[rev-vdW-DF2] OH adlayer on the Ni/Si-terminated NiSi(111) surface, periodic surface cell of 1.16 square nanometres: Φ at 6.9 adsorbates per nm² = 4.97 eV, mean Bader partial charge summed over each adsorbate, at 6.9 adsorbates per square nanometer = -0.80 e, Φ at 8.6 adsorbates per nm² = 5.24 eV, mean Bader partial charge summed over each adsorbate, at 8.6 adsorbates per square nanometer = -0.79 e, Φ at 10.4 adsorbates per nm² = 5.28 eV, mean Bader partial charge summed over each adsorbate, at 10.4 adsorbates per square nanometer = -0.79 e
[r²SCAN+rVV10] pseudomorphic Ru on Pd(100), 3 monolayers (remark: the slab's magnetism may be an artefact): vacuum level relative to the Fermi level = 4.75 eV, minimum first-layer–substrate Pd distance = 2.71 angstrom, QTAIM (Bader) charge per atom of the first layer = 0.11 e, magnitude of the Hirshfeld spin moment per top-layer atom = 1.25 μ_B, E_d − E_F of the surface layer = -1.42 eV
[rev-vdW-DF2] iridium (111) surface with adsorbed AlCl, periodic surface cell of 1.03 square nanometres (remark: lies above a mixture of thinner and denser layers in rev-vdW-DF2): Φ at 2.9 adsorbates per nm² = 6.12 eV, mean Bader partial charge summed over each adsorbate, at 2.9 adsorbates per square nanometer = 1.29 e, Φ at 3.9 adsorbates per nm² = 4.91 eV, mean Bader partial charge summed over each adsorbate, at 3.9 adsorbates per square nanometer = 1.26 e, Φ at 4.8 adsorbates per nm² = 5.12 eV, mean Bader partial charge summed over each adsorbate, at 4.8 adsorbates per square nanometer = 1.27 e
[r²SCAN+rVV10] coherently strained Au on Zr(0001), θ = 3 ML (remark: the slab's magnetism may be an artefact): vacuum level relative to the Fermi level = 5.20 eV, minimum first-layer–substrate Zr distance = 2.85 angstrom, magnitude of the Hirshfeld spin moment per top-layer atom = 0.00 μ_B, E_d − E_F of the surface layer = -3.25 eV
[rev-vdW-DF2] SiCl adlayer on the Si-terminated (101̄1) surface of hexagonal MoSi₂, periodic surface cell of 1.07 square nanometres: Φ at 3.7 adsorbates per nm² = 5.17 eV, mean Bader partial charge summed over each adsorbate, at 3.7 adsorbates per square nanometer = -0.11 e, Φ at 4.7 adsorbates per nm² = 5.15 eV, mean Bader partial charge summed over each adsorbate, at 4.7 adsorbates per square nanometer = -0.12 e, Φ at 5.6 adsorbates per nm² = 5.10 eV, mean Bader partial charge summed over each adsorbate, at 5.6 adsorbates per square nanometer = -0.12 e
[r²SCAN+rVV10] adatom-bearing Rh(111), in-plane supercell area: 1.55 nm2 (remark: r2SCAN+rVV10's magnetism here may be an artefact): vacuum level relative to the Fermi level = 4.85 eV
[rev-vdW-DF2] an adlayer of OH on Si-terminated CoSi2(111), 1.12 nm² cell (remark: the surface itself rearranges): Φ at 13.5 adsorbates per nm² = 4.57 eV, mean Bader partial charge summed over each adsorbate, at 13.5 adsorbates per square nanometer = -0.79 e
[rev-vdW-DF2] Si/Ru(101̄1) adlayer system with atomic Si, periodic surface cell of 0.93 square nanometres: Φ at 17.3 adsorbates per nm² = 4.85 eV, mean Bader partial charge summed over each adsorbate, at 17.3 adsorbates per square nanometer = 0.24 e, Φ at 19.4 adsorbates per nm² = 4.61 eV, mean Bader partial charge summed over each adsorbate, at 19.4 adsorbates per square nanometer = 0.23 e
[rev-vdW-DF2] P-adsorbed RhSi(011) (MnP-type, Si-terminated, axes b < a < c), periodic surface cell of 1.58 square nanometres: Φ at 10.1 adsorbates per nm² = 5.08 eV, mean Bader partial charge summed over each adsorbate, at 10.1 adsorbates per square nanometer = -0.18 e, Φ at 12.6 adsorbates per nm² = 5.14 eV, mean Bader partial charge summed over each adsorbate, at 12.6 adsorbates per square nanometer = -0.14 e, Φ at 13.9 adsorbates per nm² = 5.04 eV, mean Bader partial charge summed over each adsorbate, at 13.9 adsorbates per square nanometer = -0.13 e
[rev-vdW-DF2] adlayer of tmm on Al/Ru-terminated RuAl(110), 1.01 nm² cell, tmm: trimethylenemethane: Φ at 1.0 adsorbates per nm² = 4.41 eV, mean Bader partial charge summed over each adsorbate, at 1.0 adsorbates per square nanometer = -0.57 e, Φ at 2.0 adsorbates per nm² = 4.18 eV, mean Bader partial charge summed over each adsorbate, at 2.0 adsorbates per square nanometer = -0.60 e, Φ at 3.0 adsorbates per nm² = 4.03 eV, mean Bader partial charge summed over each adsorbate, at 3.0 adsorbates per square nanometer = -0.79 e
[PBEsol on rescaled r²SCAN geometries] Mo (space group No. 229), unsupported 1.78-nm-thick nanosheet with (110) faces, made, 8 atomic layers thick, top surface covered by an ordered hydrogen overlayer at 7.1 atoms nm⁻² (remark: this method missed its lab check on elements' work functions): work function Φ averaged over both faces = 4.66 eV
[PBEsol] Co (space group No. 194), unsupported 0.2-nm-thick nanosheet with (0001) faces, made, 1-atom-thick layer (remark: this method missed its lab check on elements' work functions): workfunction ϕ = 5.14 eV
[r²SCAN+rVV10] pseudomorphic Ru on Rh(111), 1 monolayer (remark: the slab's magnetism may be an artefact): vacuum level relative to the Fermi level = 5.31 eV, minimum first-layer–substrate Rh distance = 2.60 angstrom, QTAIM (Bader) charge per atom of the first layer = 0.03 e, magnitude of the Hirshfeld spin moment per top-layer atom = 0.00 μ_B, E_d − E_F of the surface layer = -1.58 eV
[r²SCAN+rVV10] pseudomorphically strained Hf thin film on an adsorbate-free Ti-terminated TiN(111) substrate, θ = 3 ML (remark: the slab's magnetism may be an artefact): vacuum level relative to the Fermi level = 4.62 eV, minimum first-layer–substrate Ti distance = 3.07 angstrom, magnitude of the Hirshfeld spin moment per top-layer atom = 0.52 μ_B, E_d − E_F of the surface layer = 1.73 eV
[rev-vdW-DF2] an adlayer of NH on N/Ti-terminated TiN(100), 1.07 nm² cell (remark: the surface itself rearranges; may be far too high, as forms that rebuild the surface were set aside): Φ at 7.5 adsorbates per nm² = 4.13 eV, mean Bader partial charge summed over each adsorbate, at 7.5 adsorbates per square nanometer = -0.70 e
[r²SCAN+rVV10] single Cd atom on free-standing graphene with a six-atom vacancy (one ring removed) whose 6 edge atoms are substituted by N, adsorbed state, 66-atom supercell of the sheet: φ on the metal-atom side = 3.91 eV